Computed values

Compound & Space group & Case & Functional & Remark & Enthalpy of formation [eV atom⁻¹] \\
\hline
Hf3PtAl3Ge2 & P-62m, no. 189 & - & r²SCAN & - & -0.70 \\
GaAl4AsSb4 & Imm2, no. 44 & - & HSE & - & -0.32 \\
CaCo4Sn6 & I-42m, no. 121 & - & HSE & doubtful: it includes the strain energy of another functional's geometry & -0.02 \\
HfRh2Al5 & I4/mmm, no. 139 & - & r2SCAN+SOC & doubtful: it includes the strain energy of another functional's geometry & -0.78 \\
Hf5TaRu6 & Immm, no. 71 & - & GGA-PBEsol & - & -0.68 \\
InGa3P2As2 & Cm, no. 8 & - & MACE-MPA-0+D3(BJ) (machine-learned potential) & - & -0.29 \\
NbCo3C4 & Pm-3m, no. 221 & - & PET-OMat-S (machine-learned potential) & - & 0.57 \\
InCrS3 & Cmc2_1, no. 36 & two-dimensional crystal, 1 layer & PET-OMat-S (machine-learned potential) & doubtful: it includes the strain energy of another functional's geometry & -0.57 \\
Ta2WMn & Pmma, no. 51 & - & HSE & - & 0.21 \\
BaPtGaPbGe & Aem2 & - & PET-OMAD-S (machine-learned potential) & - & -0.58 \\
Ag3Te & P6_3/mmc, no. 194 & - & r2SCAN+SOC & - & 0.02 \\
InGeBr3 & R-3 & - & GGA-PBEsol & - & -0.69 \\